With DFT (PBE), we obtain for C2/c clinoferrosilite (ferrous metasilicate) a largest local magnetic moment (spin contribution) of 3.370 μB.
With DFT (PBEsol), we obtain for the (11-20) surface of CdMnTe2 (P-3m1) (4.1 Å film) a largest local magnetic moment (spin contribution) of 4.142 μB.
With HSE06 hybrid DFT, we obtain for nickel aluminate (Fddd) a largest local magnetic moment (spin contribution) of 1.676 μB.
Calculations on a neutral Ga-site vacancy (site 2 of 2) in Ga2NbSbO8 (Cm) (supercell size: 36 atoms) with DFT (PBEsol) yield a largest local magnetic moment (spin contribution) of 0.821 μB.